Simulation summary

| crystal | space group | system | theory | remark | result |
|---|---|---|---|---|---|
| ordered AlP0.25As0.75 | C2/m, #12 | - | GFN1-xTB (tight binding) | - | maximum phonon frequency at Γ (simulation cell) 284.8 cm⁻¹ |
| sodium barium aluminum hydride (NaBaAlH6) | F-43m, #216 | - | DFT (r2SCAN) | - | lowest Γ-point phonon frequency excluding acoustic modes (imaginary reported as negative) 90.10 cm⁻¹; relative permittivity ε_r (electronic contribution, averaged over directions) 3.636; isotropically averaged refractive index n(λ → ∞) 1.907; extraordinary minus ordinary refractive index 0.000 |
| B3N2P | I-4m2, #119 | at 9 GPa | vdW-DF3-opt1 | - | calculated band gap 1.2 eV |
| InAl3P3N | P3m1 | - | DFT (r2SCAN) | - | lowest Γ-point phonon frequency excluding acoustic modes (imaginary reported as negative) 61.38 cm⁻¹ |
| ordered AlP0.5As0.5 | Pmc2_1, #26 | ε_[100] = +0.5%, uniaxial | DFT (PBEsol) | - | calculated E_g (direct) 1.631 eV |
| TlCdAs3O6 | R3, #146 | - | DFT (r2SCAN) | doubtful | orientationally averaged effective hole mass (harmonic average) 1.221 m₀ |
| VInO4-V | - | at 3 GPa | PBEsol+DMFT | - | maximum long-time d-shell magnetic moment in the paramagnetic phase 0.000 μB; largest unscreened (instantaneous) d-shell local moment 1.454 μB |
| Lu4Se3O4 | Amm2, #38 | - | r2SCAN+D3(BJ)-ATM | - | E_form -3.1 eV/atom |
| AlGaNAs | P222_1, #17 | - | AM05 | doubtful: the average over energy may be far from the value at the Fermi level itself, and can even change the other way | near-Fermi-level density of states (DOS, window half-width ≈ 0.2 eV) 0.172 states/eV per atom |
| B5P3Sb2 | R3m | +3% biaxial strain in the (0001) plane | hybrid DFT (HSE06) | - | cell volume per atom 15 A^3/atom |
| cadmium mercury zinc selenide (Cd2HgZnSe4) | Pmm2, #25 | - | Stillinger-Weber (force field) | - | Voigt–Reuss–Hill shear modulus 27.26 GPa; isotropic Young's modulus in the Voigt–Reuss–Hill (VRH) scheme 70.39 GPa; Hill-averaged Poisson ratio 0.291; v_L (polycrystal) 3.824 km/s; aggregate shear-wave velocity V_S 2.076 km/s; θ_D from elastic constants 231.4 K |
| Si5C2Ge2Sn | R3m, #160 | - | vdW-DF3-opt1 | - | near-Fermi-level density of states (DOS, window half-width ≈ 0.2 eV) 0.269 states/eV per atom |